## ZrTiGe2O8 (Immm), at 5 GPa
rigid-ion Morse (force field) results
volume: 10.3 Å³/atom

## Au₃PtMg₄Sb₄ (P-43m, No. 215)
DFT (PBEsol) results
volume: 21.8 Å³/atom

## BaSnTeO6 (P-6c2)
vdW-DF2 results
volume: 17.1 Å³/atom

## ZnLaSi (P-6m2, No. 187), (0001) plane strained biaxially by +2%
HSE06 hybrid DFT results
volume: 23.3 Å³/atom

## AlCuPt₂ (P4/mmm, No. 123)
r2SCAN meta-GGA results
volume: 13.8 Å³/atom

## MgZn2As2 (P-3m1)
HSE06 hybrid DFT results
volume: 19.3 Å³/atom

## Ta₂SrBa₃S₉ (P-3m1, No. 164)
vdW-DF results
volume: 28.1 Å³/atom

## Zn₃PdRh₂ (P4/mmm, No. 123), (100) plane strained biaxially by +0.5%
HSE06 hybrid DFT results
volume: 13.7 Å³/atom

## In₄AuPd (P4/mmm, No. 123)
r2SCAN meta-GGA results
volume: 22.6 Å³/atom

## Ru₂CO (I4₁/amd, No. 141)
HISS results
remark: doubtful: it relaxed to a cell whose proportions differ from the given one's by over 8%
volume: 10.2 Å³/atom

## TiSi (titanium monosilicide) (P4/mmm, No. 123)
PET-OMAD-S (machine-learned potential) results
volume: 14.0 Å³/atom

## Zr₂HfBa₃O₉ (P-3m1, No. 164)
DFT-LDA results
volume: 14.2 Å³/atom

## TiIrGeSi (P4mm)
r2SCAN+SOC results
volume: 14.4 Å³/atom

## AlNbO4 (F-43m)
LDA+U results
volume: 23.3 Å³/atom

## Mg4IrCuGe2 (P-6m2)
HSE06 hybrid DFT results
volume: 17.3 Å³/atom

## In₅N₄P (R3m, No. 160)
r2SCAN meta-GGA results
volume: 17.3 Å³/atom